Calculated properties

r²SCAN+rVV10 run on La2LiTe4 [P21/m] finished: La 5d partial density of states at the Fermi level per eV per La atom = 0.11, La 4f partial density of states at the Fermi level per eV per La atom = 0.038, Te 5s partial density of states at the Fermi level per eV per Te atom = 0.004, Te 5p partial density of states at the Fermi level per eV per Te atom = 0.089
r2SCAN run on Rh4SiSb3 [Pm] finished: optical reflectivity R at 450 nm = 47 %, optical reflectivity R at 550 nm = 51 %, optical reflectivity R at 633 nm = 50 %, optical reflectivity R at 650 nm = 50 %